{"formula": "[NbO(C₂H₄NO₂)(C₂H₅NO₂)(OH)₂] in aqueous solution", "case": "distorted octahedral, singlet, ligand bound by 1 amine N and 2 carboxyl O, protonated at amine N; ligand, in any protonation state: glycinate", "xc": "B3LYP-D4/C-PCM with no outer waters", "shortest Nb–O(carboxyl) bond length [Å]": 2.098, "largest distance from Nb to a coordinated carboxyl O atom [Å]": 2.276, "niobium–amine nitrogen bond length [Å]": 2.317, "r(Nb-oxo) [Å]": 1.736, "d_min(Nb–OH) [Å]": 1.944, "longest Nb–O(hydroxo) distance [Å]": 1.979}